Calculated properties

formula & symmetry & system & method & surface energy [J/m2] \\
\hline
orthorhombic Ba₂HgB₂O₆ & Pbcn & (001) face & r²SCAN & 0.38 \\
tetragonal PdFe₂ & I4/mmm & (103) face & r²SCAN & 1.84 \\
monoclinic Sc₅RbTe₈ & C2/m & (20-1) face & r²SCAN & 0.22 \\
cubic ZnPt₂Ti & Fm-3m & (110) face & r²SCAN & 1.47 \\